Simulation summary

Compound  Symmetry  System  Theory  Result
perovskite MgNi3C  -  -  r2SCAN meta-GGA  ρ 6.51 g/cm^3; energy above the convex hull of competing phases 53 meV per atom; crystal binding energy relative to isolated atoms 4.77 eV/atom; DOS(EF) 0.96 per eV per atom
half-Heusler MgNiSb  F-43m  -  r2SCAN+rVV10  volume per atom 18.1 Å³/atom
HfZr4C5  I4/mmm  (112) surface  r2SCAN meta-GGA  γ_surf 2.14 J m⁻²
Cs2SiSe3  C2/m  -  r2SCAN+rVV10  ρ 4.06 g/cm^3; energy above the convex hull of competing phases -34 meV per atom; crystal binding energy relative to isolated atoms 3.60 eV/atom